Calculated properties

Formula	Symmetry	Theory	Result
hexagonal Ba$_5$O(PO$_4$)$_3$	P6$_3$/m	r2SCAN	density 4.65 g cm⁻³; formation energy with respect to competing phases 47 meV per atom; E$_{coh}$ per atom 5.76 eV atom⁻¹
tetragonal LaAgSb$_2$	P4/nmm	r2SCAN+rVV10	total magnetic moment per atom 0.00 Bohr magnetons per atom